- Si vacancy with added H near the interface of HfO2/SiO2 on Si0.75Ge0.25(001) strained to Si, depth 3.1 Å in Si0.75Ge0.25 from interface 1, upper Si0.75Ge0.25(001)/SiO2 interface: HSE06 (remark: one site in one model; the defect moves or rebonds away from this site; not checked against measurements) passivation reaction energy (negative if exothermic) exchanging atoms with H2 molecules (Fermi level at mid-gap of Si0.75Ge0.25) -0.81 eV
- low-cristobalite SiO2(101) with 4.9 single silanol groups per square nanometre, reaction O-SiMe2(NMe2)* + H → O-SiMe(NMe2)* + CH4 (ligand's removal by a hydrogen atom; following O-H* + SiMe2(NMe2)2 → O-SiMe2(NMe2)* + HNMe2; the grafted Si is bonded to one O of the surface), 1.63 nm² supercell: RPBE//r2SCAN+rVV10 (remark: not checked against measurements) reverse barrier (largest rise from a minimum to a saddle) 1.89 eV
- bare non-crystalline Al2O3, Si atom (in ClH2Si; bonded to 2 H and Cl, and to O of the surface) of reacted SiH2Cl2 (split into ClH2Si (on O) and Cl (on Al)), coverage 0.90 × 10¹⁴ cm⁻²: r2SCAN on r2SCAN+rVV10 geometries (remark: one small patch, and a learned potential made the glass; other products may be lower) Bader charge of Si (ground state) 2.83 e, Bader charge of Si (with the core hole, counting its charge) 2.33 e, adsorbate's gain of Bader electrons with the core hole (which overstates the charge transfer) 0.25
- wurtzite ZnS with Mg on 16.7% of the cation sites, stress-free, one quasi-random Zn40Mg8S48 cell: r2SCAN+rVV10 volume per cation site 39.75 Å³, c/a ratio 1.637, mean internal parameter u 0.3749
- ordered Hf0.5Zr0.5O2 (space group Pc, monoclinic), complex formed by a La-for-Zr substitution and an Y-for-Zr substitution (La_Zr–Y_Zr), polar orthorhombic phase, Hf and Zr in alternate (001) planes, charge -1, spin 1/2, about C1 symmetry, nucleus: Y with 8 O at 2.14 to 2.92 Å, part of the defect, 2.23 Å from the atom with the most spin: HSE06 (remark: this charge is never the stable one; the isotropic part lacks core polarization) isotropic ⁸⁹Y hyperfine coupling a 8.08 MHz, axial ⁸⁹Y hyperfine coupling b (A∥ = a + 2b) -0.48 MHz
- a-GaZnO (Ga:Zn = 1:5), O atom (bonded to 4 Zn; 3.79 Å from the defect) at interstitial H (charge -1; as a hydroxyl; nearest metals Zn at 2.2 Å, Zn at 2.4 Å, Zn at 2.4 Å, Zn at 2.4 Å and Zn at 2.8 Å): LAK on r2SCAN geometries (remark: such values missed their lab check; a learned potential made the glass; it may ionize in a larger cell; metals trap two of the electrons, and in HSE06 such forms are almost never as stable as charge +1; includes a lasting rearrangement of the glass) quadrupole coupling C_Q of ¹⁷O -1.58 MHz
- gas-phase proton-transfer reaction SiF4 + HBr → SiBrF3 + HF: transition-state theory with Eckart tunneling on ωB97M-V//ωB97X-D3(BJ) (remark: this method missed its lab check on rates) log10 of the rate constant in cm³ molecule⁻¹ s⁻¹ (100 °C, high-pressure limit) -35.0, log10 of the rate constant in cm³ molecule⁻¹ s⁻¹ (200 °C, high-pressure limit) -30.2, log10 of the rate constant in cm³ molecule⁻¹ s⁻¹ (300 °C, high-pressure limit) -27.0, log10 of the rate constant in cm³ molecule⁻¹ s⁻¹ (400 °C, high-pressure limit) -24.8
- AlI3 adsorbed on the Al/Ni-terminated (110) surface of NiAl precovered with 1.2 iPr-dad per nm², 1.64 nm² cell, iPr-dad: 1,4-diisopropyl-1,4-diazabutadiene: rev-vdW-DF2 (remark: an adsorbed state may be short-lived) shortest bond from adsorbate Al to surface Ni 2.32 Å, shortest bond from adsorbate Al to surface Al 3.16 Å, shortest bond from adsorbate I to surface Al 3.13 Å, longest Al-I bond length within the adsorbate 2.68 Å
- the gas-phase ligand exchange Nb(CH3)Cl4 + Al(CH3)3 → Nb(CH3)2Cl3 + Al(CH3)2Cl: ωB97X-D3(BJ) Nb-Cl distance (reacting bond in the first reactant) 2.26 Å, Nb-Cl Mayer bond order (reacting bond in the first reactant) 1.13, Hirshfeld charge on the Nb in the first reactant 0.75 e, Al-C distance (reacting bond in the second reactant) 1.96 Å, Al-C Mayer bond order (reacting bond in the second reactant) 1.05, Hirshfeld charge on the Al in the second reactant 0.59 e
- tantalum (Ta) (space group Im-3m, cubic), vacancy-mediated migration of K, on the Ta sublattice, in a pair with one Ta vacancy: RPBE on r2SCAN geometries (remark: the same calculation in r2SCAN missed its lab check on differences between solutes; may not be converged with the cell's size) activation energy of diffusion with equilibrium vacancies 2.71 eV, activation energy of diffusion at a fixed vacancy concentration -0.24 eV
- tetragonal lead titanate (space group P4mm, tetragonal), Re-for-Ti substitution (Re_Ti), under the most favourable growth conditions for the dopant, Δμ_Re = 0 eV and Δμ_Ti = -5.29 eV relative to the elemental phases: r2SCAN with HSE06 band edges (remark: not checked against measurements) formation energy with Fermi level at valence band top (charge +3) -3.86 eV, formation energy with Fermi level at valence band top (charge +2) -2.63 eV, formation energy with Fermi level at valence band top (charge +1) -1.05 eV, formation energy with Fermi level at valence band top (charge 0) 0.77 eV, formation energy with Fermi level in mid gap 0.42 eV
- an O vacancy near the interface of Al2O3 on In-terminated InP(001), 4.6 Å into the amorphous Al2O3 from interface 1, the upper cation-terminated (001) face of InP against Al2O3, at a site bonded to 3 Al: TASK (remark: one site in one model; one charge is only metastable; a charge may be bound only by the small cell; the same calculation in HSE06 missed its lab check) transition level above valence band of InP (+1/0) 2.57 eV